Calculated properties

We ran r2SCAN on the (001) facet of NaLiZn₃O₄ in Cm and found that its specific surface energy is 0.85 J/m^2.